Computed values

| formula | space group | case | theory | remark | result |
|---|---|---|---|---|---|
| bixbyite indium(III) oxide | - | F dopant on an O site complexed with a Mg dopant on an In site, charge +1, spin 1/2, on the In site with 6 O at a mean 2.18 Å, about C1 symmetry, nucleus: In with 6 O at 2.13 to 2.30 Å, 4.83 Å from the atom with the most spin | DD-PBE0 on HSE06 geometries | - | ¹¹⁵In nuclear quadrupole coupling constant -99.3 MHz; net unpaired spin inside the atomic Voronoi polyhedron 0.000 electrons |
| InGaZnO4 (IGZO) | P2/m, No. 10 | Ir dopant on a Ga site, Ga and Zn ordered in rows, charge +3, spin 1/2, about Cs symmetry, nucleus: In with 6 O at 2.12 to 2.31 Å, 3.71 Å from the atom with the most spin, mean of 2 alike | PBEsol on HSE06 geometries | the sign means little, as η is near 1 | ¹¹⁵In nuclear quadrupole coupling constant 159 MHz |